Simulation summary

According to PBE, Zn2SnPCl3 (P4/mmm) has a calculated band gap of 0.00 eV.
According to PBE, an isolated sheet of Bi2SeTe2 has a lattice constant a of 4.349 Å, a mean distance to the nearest neighbour of 3.045 Å, a height between the outermost atoms of 7.438 Å, a shortest distance from Bi to its first shell of neighbours of 2.906 Å and a longest distance from Bi to its first shell of neighbours of 3.278 Å.
According to MACE-MPA-0 (machine-learned potential), Rh3Pb2Te2 (R-3m) has a lowest optical phonon at the zone centre (negative if imaginary) of -29.19 cm⁻¹.
According to PW91, an isolated sheet of ScTeCl (-1% uniaxial strain along the shortest lattice vector) has an electron affinity of 4.97 eV.
At the r2SCANh level, wurtzite aluminum nitride (P63mc) shows a calculated band gap of 5.59 eV. As measured, it has a band gap of 6.02 eV.
According to PBE, HfZrTi2O8 (Pm) (uniaxial [001] strain of -1%) has a longest distance from Hf to its first shell of neighbours of 2.134 Å and a mean transverse strain of 0.518 %.
According to MEAM (force field), CoFeNi2 (P4mm) has an elastic constant C44 of 89.12 GPa, a Poisson's ratio (Hill average) of 0.329, a longitudinal speed of sound in a polycrystal of 5.820 km/s, a transverse speed of sound in a polycrystal of 2.940 km/s and an elastic Debye temperature of 438.2 K.
According to Stillinger-Weber (force field), CdZn4SSe4 (R3m) (remark: without LO-TO splitting) has a top optical phonon of 430 cm⁻¹.